Crystal, Space group, System, Method, Remark, Result
In5NP4, I-4, "As substituting for P, 1 in 16", DFT-HSE06, -, calculated widest band gap in the vicinity of the Fermi level 0.868 eV; calculated gap between the highest occupied and lowest unoccupied levels 0.868 eV
AgCrTeF2, "P2/m, #10", -, DFT-PBEsol, -, electronic density of states near the Fermi level (within about 0.4 eV) 0.262 states/eV per atom; spin polarisation of the electronic states near the Fermi level 57.10 %; largest atomic spin magnetic moment 2.859 Bohr magnetons
LaCO, "C2/m, #12", "Gd replacing La (Gd_La), 1 in 8", DFT-r2SCAN, -, M_tot per cell 7 Bohr magnetons; largest atomic spin magnetic moment 6.928 Bohr magnetons
(110)-oriented LaCu2F6 surface, "C2/m, #12", 14.7 Å film, DFT-r2SCAN, -, avg. NN distance rNN 2.028 angstrom; film thickness measured between the outermost atomic centers 13.67 angstrom; shortest interatomic distance 1.917 angstrom
(001)-oriented VMo2 surface, "I4/mmm, #139", 4.6 Å film, DFT-r2SCAN, -, calculated band gap 0.00 eV
Rb2K2Cd2SnSi, "Amm2, #38", -, DFT-r2SCAN, -, calculated band gap 0.30 eV
(100)-oriented SrAg2Bi2 surface, "P4/nmm, #129", 7.1 Å film, r2SCAN+D4+SOC, -, electronic density of states near the Fermi level (within about 0.2 eV) 0.381 states/eV per atom
(001)-oriented CrSbSe surface, "P2_13, #198", 9.4 Å film, DFT-PBEsol, -, largest atomic spin magnetic moment 2.943 Bohr magnetons
BaPt2Cd4, P42/mnm, "In substituting for Cd, 1 in 16", r2SCAN+D3(BJ)-ATM, -, electronic density of states near the Fermi level (within about 0.4 eV) 0.333 states/eV per atom
Rb2KRhCl6, "P-3m1, #164", -, DFT-r2SCAN, doubtful, electron effective mass m* 1.59 m₀
In2Al3As5, "Cm, #8", "neutral antisite In on the Al sublattice (In_Al) (site 3 of 3), 30-atom cell", r2SCAN+D4, -, calculated widest band gap in the vicinity of the Fermi level 1.354 eV; calculated gap between the highest occupied and lowest unoccupied levels 1.354 eV
Zr4TiZn, Cmmm, "(100) surface, 10.8 Å film", DFT-r2SCAN, -, work function 3.73 eV
D022 Pd3In, -, "Ag replacing In (Ag_In), 1 in 8", DFT-r2SCAN, -, electronic density of states near the Fermi level (within about 0.4 eV) 0.590 states/eV per atom
BaAg2In2, "P4/nmm, #129", -, DFT-PBEsol, -, electronic density of states near the Fermi level (within about 0.2 eV) 0.659 states/eV per atom
ZnGa2SnN4, "Pmm2, #25", -, WC, -, V/N 12.6 Å³/atom
Ir3Zn7, C2/m, "(010) surface, 7.7 Å film", DFT-HSE06, -, electronic density of states near the Fermi level (within about 0.2 eV) 0.250 states/eV per atom
La2Ir2Ni, "C2/m, #12", "Co replacing Ir (Co_Ir), 1 in 12", DFT-r2SCAN, -, energy of substitution 1.63 eV
MgIrGe, P4/nmm, "(001) surface, 12.3 Å film", DFT-r2SCAN, -, avg. NN distance rNN 2.603 angstrom; film thickness measured between the outermost atomic centers 9.719 angstrom; shortest interatomic distance 2.528 angstrom
Zr3SnN, "Cmcm, #63", "C replacing N (C_N), 1 in 6", DFT-PBEsol, -, energy of substitution 1.82 eV
Ba3ZrFe2O9, "P-3m1, #164", "K replacing Ba (K_Ba) (site 2 of 2), 1 in 9", DFT-PBEsol, -, M_tot per cell 20.98 Bohr magnetons
Ag2HgSI2, Cmc21, -, MGGAC, -, directionally averaged hole effective mass (harmonic mean) 2.352 m₀
WIr2Ga, -, "(110) film, about 10 Å thick, with Sn for the outermost Ga", DFT-r2SCAN, -, calculated band gap 0.00 eV
Ba2Pd4AuSn3, P-4m2, -, OFR2, -, electronic density of states near the Fermi level (within about 0.4 eV) 0.534 states/eV per atom
ScCuSSe, "C2/m, #12", -, HSEsol, -, calculated band gap 1.73 eV